Computed values

[SevenNet-0 (machine-learned potential)] Sr6N2OF3 (No. 12), (010) face, 11.1 Å slab: γ_surf = 0.65 J m⁻²
[GGA-PBEsol] Ta2Si (No. 140), Ge_Ta, substituted fraction x = 1/16: cell parameter a = 6.156 Å, unit-cell parameter c = 4.997 Å, ⟨d⟩ from the doped site to its 15 NNs = 3.009 Å, relative change in mean atomic volume = -0.243 %